DFT results

HISS predicts that monoclinic Sr5MgSe5S in Cm (remark: doubtful: it includes the strain energy of another functional's geometry) has an energy of mixing from Sr5MgS6 and Sr5MgSe6 in the C2/m structure of 4.854 meV/atom.